Crystal, Space group, Case, Theory, Remark, Result, measured
Ru (ruthenium), P6_3/mmc, "cleavage fracture on a (0001) plane decorated with Cr_Ru substitutional defects, 3.95 Cr per nm² or 1 per 4 primitive cells of the plane, neutral cell, cut between atomic planes 2.13 Å apart, with Cr on the relaxed surface after cleaving", r2SCAN, r2SCAN probably overstates the clean faces' magnetism, work function (of the face with Cr) 4.8 eV, -
Mo (molybdenum), Im-3m, "cleavage fracture on a (100) plane decorated with Ti_Mo substitutional defects, 2.52 Ti per nm² or 1 per 4 primitive cells of the plane, neutral cell, cut between atomic planes 1.58 Å apart, with Ti on the relaxed surface after cleaving", r2SCAN, r2SCAN probably overstates the clean faces' magnetism, work function (of the face with Ti) 3.8 eV, -
InSb (indium antimonide), F-43m, "(111) face, 18.9 Å slab, with a stepped cut in a cell of 9.27 × 9.27 Å at 60°", r2SCAN, may depend on the slab's thickness, work function (the lower of its 2 distinct values) 4.2 eV; work function (the higher of its 2 distinct values) 4.5 eV, -
TiN (titanium nitride), Fm-3m, "(113) face, unreconstructed, vicinal to Ti-ended (111), second lowest-energy edge termination in PBEsol at midway chemical potentials, whose least coordinated atom is Ti with 3 neighbours, with 0.33 more N atoms per period than the crystal and its terraces would have", LDA on rescaled PBEsol geometries, not checked against measurements, work function 3.6 eV, TiN (Fm-3m): work function 3.74 eV
W, Im-3m, "(734) surface, unreconstructed, vicinal to (211)", PBEsol, not checked against measurements, work function 4.4 eV, W (Im-3m): work function 4.52 eV (thermionic emitter)
Cu (copper), Fm-3m, "cleavage fracture on a (100) plane decorated with Ge_Cu substitutional defects, 3.92 Ge per nm² or 1 per 4 primitive cells of the plane, neutral cell, cut between atomic planes 1.79 Å apart, with Ge on the relaxed surface after cleaving", r2SCAN, -, work function (of the face with Ge) 4.5 eV, -